DFT results

crystal, space group, case, functional, remark, ionization potential [eV], measured
(010)-oriented ScIn2Cu3O6 surface, No. 12, 9.8 Å thick film, PW91, -, 4.46, -
α-quartz SiO2, P3121, "(0001) surface, 7.3 Å film", r²SCAN, -, 8.83, SiO2 (amorphous): ionisation energy 9.4 eV
SnPtS2Se2, No. 6, "2D slab, 2-layer slab", HSE06@PBE, doubtful, 6.48, -
(11-20)-oriented layered hexagonal aluminum nitride surface, -, 9.9 Å thick film, PBE, -, 4.67, "AlN (P63mc): ionisation energy 9.5 eV (air-exposed epitaxial film, unchanged after sputter and anneal, synchrotron ARUPS)"
HfTiO4, P21/m, "(010) surface, 7.3 Å film", WC, -, 7.34, -
ordered GaTe0.5Se0.5, No. 156, "2D slab, 1 ML", HSE06@PBE, doubtful, 5.80, -
PbSnSeTe, R3m, "(11-20) surface, 8.8 Å film", HSEsol, -, 4.90, -
stannic oxide, -, 2D slab, PBE+D3(BJ), -, 8.66, -
CaMg2Bi2, -, "(11-20) film, about 10 Å thick, with As for the outermost Bi", LDA, -, 4.12, -
Bi2Sb2STeSe4, No. 6, "2D slab, 2-layer slab", r2SCAN+rVV10, doubtful, 5.82, -
AlOCl, Pmmn, "sheet, 2 layers", LDA, -, 8.02, -
(0001)-oriented corundum-type gallium(III) oxide surface, -, 9.0 Å thick film, PBEsol, -, 6.95, -